Calculations on a Zn atom (with a share of the trapped electrons; neighbours O at 1.93, 1.97 and 2.09 Å; nearest metal Ga at 2.51 Å; 1.72 Å from the defect) at an O vacancy (charge 0; the missing O was bonded to 1 In, 1 Ga and 1 Zn; nearest metals Ga at 1.5 Å, Zn at 1.7 Å, In at 2.3 Å, Zn at 3.0 Å and Zn at 3.2 Å) in amorphous InGaZnO4 of low density (5.24 g/cm³) with r²SCAN (remark: a learned potential made the glass; the structure isn't a minimum in HSE06) yield a s-electron gain inside the atomic sphere vs. the same atom with no defect of 0.06.
Calculations on an In atom (with a share of the trapped electrons; neighbours O at 2.08, 2.17, 2.34 and 2.34 Å; nearest metal In at 2.73 Å; 3.35 Å from the defect) at an O vacancy holding one H (charge -1; as H on metal; the missing O was bonded to 1 Ga and 3 Zn; nearest metals Zn at 1.7 Å, Zn at 1.8 Å, Zn at 2.3 Å, Ga at 2.8 Å and In at 3.5 Å) in amorphous In-Ga-Zn-O (In:Ga:Zn = 1:2:1) with r²SCAN (remark: a learned potential made the glass; metals trap two of the electrons, and in HSE06 such forms are almost never as stable as charge +1) yield a s-electron gain inside the atomic sphere vs. the same atom with no defect of 0.14.